{"formula": "orthorhombic Mo₂NiB₂", "observed": "resistivity = 41.5 μΩ cm", "xc": "r2SCAN meta-GGA", "resistivity at 300 K [μΩ cm]": 24.0}
{"formula": "A15 W₃Si", "observed": "resistivity = 93 μΩ cm (293 K)", "xc": "r2SCAN meta-GGA", "resistivity at 300 K [μΩ cm]": 14.0}